Computed values

r2SCAN meta-GGA run on double perovskite Cs2AgInF6 (space group Fm-3m), -1.5% uniaxial strain along [001] (remark: doubtful) finished: directionally averaged hole effective mass (harmonic mean) = 2.106 m0
DFT-LDA run on Ba2ZrTiO6 (space group P4/mmm), +1.5% uniaxial strain along [001] (remark: doubtful) finished: directionally averaged hole effective mass (harmonic mean) = 1.246 m0, uniaxial normal stress (compression negative) = 3.760 GPa
r2SCAN meta-GGA run on cubic perovskite PbZrO3 (remark: doubtful) finished: directionally averaged hole effective mass (harmonic mean) = 1.579 m0
r2SCAN meta-GGA run on CaAl2HfO6 (space group P4/mmm) (remark: doubtful) finished: directionally averaged hole effective mass (harmonic mean) = 0.829 m0
DFT-LDA run on Mg2CdZnS4 (space group Cm) finished: directionally averaged hole effective mass (harmonic mean) = 0.500 m0
r2SCAN meta-GGA run on ordered Sc0.8In0.2N (space group R-3m), +1% biaxial strain in the (0001) plane finished: directionally averaged hole effective mass (harmonic mean) = 0.555 m0, elastic strain energy = 2.976 meV/atom, avg. in-plane stress (+ = tension) = 4.515 GPa
DFT-LDA run on ordered Ga0.75Al0.25P (space group P3m1), -2% uniaxial strain along [0001] finished: directionally averaged hole effective mass (harmonic mean) = 0.268 m0, elastic strain energy = 4.466 meV/atom, uniaxial normal stress (compression negative) = -3.558 GPa
r2SCAN+rVV10 run on GaB5N3Sb3 (space group C2) finished: directionally averaged hole effective mass (harmonic mean) = 0.297 m0
PBEsol+U run on HfZr2TiS8 (space group P-42m) (remark: doubtful) finished: directionally averaged hole effective mass (harmonic mean) = 0.511 m0
r2SCAN meta-GGA run on BeS (space group P4_2/mnm) finished: directionally averaged hole effective mass (harmonic mean) = 0.628 m0
PBE+D3 run on GaAl3N4 (space group P-43m), +1.6% biaxial strain in the (001) plane finished: directionally averaged hole effective mass (harmonic mean) = 0.618 m0
DFT-LDA run on Sn2Ge2SeS2Te (space group Pm), -0.8% uniaxial strain along [001] (remark: doubtful: the k-points may have missed a band edge, or a crossing of bands) finished: directionally averaged hole effective mass (harmonic mean) = 0.401 m0